Compound  Symmetry  Functional  Energy of formation [eV per atom]  observed
(SF3)(BF4)  I222  r²SCAN+rVV10  -2.36  (SF3)(BF4) (phase not stated): formation enthalpy -2025 kJ/mol, or -2.332 eV/atom (298 K)
Sr3Pd2S  Cmmm  r2SCAN meta-GGA  -1.17  -
RaCu2SnTe4  P3121  r²SCAN+rVV10  -0.59  -
ScMgCuAu  F-43m  DFT (PBEsol)  -0.49  -
As2Te  P-3m1  r²SCAN+D4  0.05  -
Ti3InO  Cmcm  r2SCAN meta-GGA  -1.27  -
Sc3AsSe3  Pm-3m  r2SCAN meta-GGA  -1.75  -
Be2Ge5N8  Pmn21  r2SCAN meta-GGA  -0.41  -
In4S3  Cmc21  r²SCANh  -0.61  -
CaAg4Al8Si  P4mm  r2SCAN meta-GGA  -0.13  -
RhSn  P-62m  r2SCAN meta-GGA  -0.49  -
Ge4As3  R-3m  optB86b-vdW  0.07  -
Li3MgB6C6  P-31m  r2SCAN meta-GGA  -0.27  -
Zn4GeO6  I-42d  HSE06 hybrid DFT  -1.57  -
Sb4O5Cl2  P21/c  r²SCAN+rVV10  -1.41  formation enthalpy -1451.4 kJ/mol (single crystal, 298 K)
BaSb2O6  P-31m  r2SCAN meta-GGA  -2.08  -
RuIr2ZnGa2Ge2  Pnn2  DFT (PBEsol)  -0.38  -
Mg2HgTe3  P31  r2SCAN meta-GGA  -0.76  -
LiTaIrAl  F-43m  r2SCAN meta-GGA  -0.75  -
CsGa3S5  P21/c  r²SCAN+rVV10  -1.05  -
ReO2  Pbcn  r²SCAN+rVV10  -1.69  formation enthalpy -449 kJ/mol (orthorhombic, 298 K)
NiCu3Ga4Al4  P-43m  DFT (PBEsol)  -0.23  -
Ni2SiO6  P-31m  r²SCAN+U+rVV10  -1.28  -
TiGeO4  Pmmm  r2SCAN meta-GGA  -2.55  -
HoLuF6  Fm-3m  r²SCAN0  -4.49  -
LiCu5V2S8  P-42m  HSE06 hybrid DFT  -0.81  -
TiMo2  P-3m1  r²SCAN+rVV10  -0.12  -
MAB phase Mo2AlB2  -  r²SCAN+rVV10  -0.48  -
MgAl2As2S  Cmc21  HSE06 hybrid DFT  -0.86  -
AlTi4N5  R-3m  r2SCAN meta-GGA  -1.82  -
GaSbTe  R-3m  r²SCAN+rVV10  -0.24  -
Zn3MoO6  R3  r²SCAN+U  -1.75  -